Formula, Space group, Case, Method, Calculated minimum direct energy gap [eV]
In2GaTeSe2, Cm, "sheet, 1 layer", HISS, 2.509